First-principles data

Task: estimate the PBEsol on HSE06 geometries result for Ca on Ga's site next to Mn on Ga's site in wurtzite GaN (space group P63mc) (charge 0, spin 3/2, about Cs symmetry, nucleus: Ga with 4 N at 1.89 to 2.03 Å, 3.3 Å from the atom with the most spin, mean of 2 alike) (remark: the isotropic part lacks core polarization).
Answer: isotropic ⁶⁹Ga hyperfine coupling a 30.7 MHz and axial ⁶⁹Ga hyperfine coupling b (A∥ = a + 2b) 1.74 MHz